Calculated properties

Formula & Symmetry & System & Method & Remark & ΔE$_{sub}$ [eV] \\
\hline
ordered WS$_{0.25}$Te$_{1.75}$ & P1 & molybdenum dopant on a tungsten site (Mo$_\text{W}$) (site 1 of 4), 1 out of 8 & r2SCAN+rVV10 & - & -0.61 \\
Ba1 S3 Sc2 & P$\bar{3}$m1 & tantalum dopant on a scandium site (Ta$_\text{Sc}$), 1 out of 8 & HSE & doubtful & 3.28 \\
Al1 Ba1 Pd1 Si2 & I$\bar{4}$m2 & potassium dopant on a barium site (K$_\text{Ba}$), 1 out of 5 & MACE-MPA-0 (machine-learned potential) & - & 1.43 \\
Hf2 Ni1 Ti1 & P4/mmm & zirconium dopant on a hafnium site (Zr$_\text{Hf}$), 1 out of 16 & r2SCAN+rVV10 & doubtful: the cell isn't fully relaxed & -0.38 \\